First-principles data

Within MACE-MPA-0 (machine-learned potential), a Ga_Zn center in ordered Cd0.5Zn0.5O [I-42d] (1 in 8) is found to have a substitution energy of -1.24 eV.
Within PBEsol, a Fe_Mn center (site 1 of 2) in MnO5SiZn [P-1] (1 in 4) (remark: not the ground state) is found to have a substitution energy of 1.83 eV.
The (001) surface of CaPd4P2 [P42/mnm] (5.5 Å film) was studied in rev-vdW-DF2 (remark: doubtful), where its density of states within about 0.2 eV of the Fermi level equals 0.768 states/eV per atom.
Within r²SCAN+SOC, the (11-20) facet of As2IrLa [R-3m] (8.1 Å film) (remark: doubtful) is found to have a density of states within about 0.2 eV of the Fermi level of 0.376 states/eV per atom.
A Si_P center (site 3 of 3) in P6Pt4Sr [C2/c] (1 in 24) was studied in r²SCAN+SOC, where its substitution energy equals 1.01 eV.
AgAuC4K2 [Pmmm] was studied in rMS-RPBEl (remark: doubtful), where its hole mass (harmonic mean over directions) equals 0.721 m_e.
An In_Si center in BaO8Si2U [Cmcm] (1 in 4) was studied in r2SCAN, where its net spin moment of the cell equals 1 μB and its largest spin moment on one atom equals 0.176 μB.
A neutral H_i center in Al2As5Ga4P [P1] (24-atom cell) was studied in r2SCAN, where its computed widest gap near the Fermi level equals 1.012 eV and its computed gap between filled and empty levels equals 0.000 eV.
Within r2SCAN, I6InY [C2] is found to have a hole mass (harmonic mean over directions) of 1.192 m_e.
Within SevenNet-l3i5 (machine-learned potential), a neutral Va_Sc center (site 2 of 2) in SSbSc2 [R3m] (28-atom cell, from the pure elements) is found to have a formation energy of 2.28 eV.
The (110) facet of MgSe3Y2 [I4/mmm] (11.2 Å film) was studied in LDA, where its computed band gap equals 0.00 eV.
A 2D sheet of AsSiTe2Ti2 was studied in HISS, where its work function equals 4.94 eV.
A neutral Se interstitial in WMo2VSe8 [P3m1] (36-atom cell) was studied in r²SCAN+rVV10, where its density of states within about 0.4 eV of the Fermi level equals 0.145 states/eV per atom, its spin polarisation near the Fermi level equals -24.25 %, its net spin moment of the cell equals 2.89 μB and its largest spin moment on one atom equals 1.042 μB.
The (001) surface of ferberite (FeWO4) [P2/c] (4.9 Å film) was studied in HSE06, where its computed band gap equals 2.79 eV.
Ba2VO4 [P21/c] was studied in r2SCAN, where its formation energy equals -2.99 eV per atom.
Within r2SCAN, a neutral Va_Ir center in Ba2IrO4 [I4/mmm] (35-atom cell) is found to have a mean outward shift of the defect site's first shell of neighbours of 0.231 Å and a largest shift of a host atom of 0.362 Å.